* Ba2PI in R-3m: G0W0 with spin-orbit coupling calculated band gap 2.3 eV
* LaMg2Ni in Cmcm: linear response in PBEsol electron-phonon coupling λ 0.40
* LiPt in P-6m2: phonons alone in r²SCAN, at 300 K mean free path of electrons at 300 K 25.8 nm
* MoB2 in P63/mmc: r2SCAN formation energy -0.3 eV per atom [measured: MoB2 (phase not stated): formation enthalpy = -23 kcal/mol (298 K)]
* La2Mg2BeSi3 in Amm2: r2SCAN volume 21 Å³ per atom
* LuPb2 in I4/mmm: r²SCAN+rVV10, from the Fermi surface mean plasma frequency 6.90 eV
* KSn2As2 in C2/m: r2SCAN net magnetic moment 0.0 μB per atom
* PbSb2Se2S2 in R-3m: r²SCAN+rVV10 volume 26 Å³ per atom
* Sc2Ni in I4/mcm: r2SCAN volume 19 Å³ per atom
* YPd2Bi in Fm-3m, compare: mixture: RPBE band gap in RPBE 0.00 eV
* Bi2Ti2Po2S3 in P-6m2: LDA density 8.23 g/cm³, states at Fermi level 1.05 per eV per atom
* Mg5CuHg3 in P6_3/mcm: r2SCAN calculated band gap 0.0 eV
* ScAuBe in Pnma: r2SCAN formation energy -0.6 eV per atom
* RbGaSe2 in C2: r2SCAN formation energy -1.1 eV per atom
* TiO(SO4) in P4/n: HSE06 calculated least direct gap 5.17 eV
* (NO2)H2F2(HF2) in C2/m: rev-vdW-DF2 calculated least direct gap 3.21 eV